Simulation summary

A surface Hf atom (bonded to 6 O, and to N of the adsorbate; 3.2 Å below the adsorbate-free surface's top heavy atom) beside intact adsorbed trimethyl(pyrrolidino)silane on OH-terminated amorphous HfO2 (6.7 OH nm⁻²) (coverage 0.84 per nm²) was studied in r2SCAN ΔSCF on r2SCAN+rVV10 geometries (remark: its lab check passed, but had no case like this; one small patch, and a learned potential made the glass; less sure for a transition metal in a compound), where its Hf 4f7/2 chemical shift referenced to the substrate's own Hf 4f7/2 line equals 0.29 eV, its ΔBE_initial(Hf 4f7/2) vs. substrate peak equals 0.29 eV and its Hf 4f7/2 final-state shift vs. the substrate line equals 0.00 eV.